Simulation summary

Compound & Space group & System & Theory & Remark & Result \\
\hline
Al$_3$IrTi$_2$ & Cmmm, orthorhombic & - & vdW-DF-C09 & doubtful: it includes the strain energy of another functional's geometry & formation energy -0.61 eV per atom \\
Al$_2$Ga$_3$InN$_6$ & C222, orthorhombic & biaxial ε$_∥$ = -1%, (001) plane & DFT (PBEsol) & without LO-TO splitting & highest zone-center phonon frequency 715 cm⁻¹ \\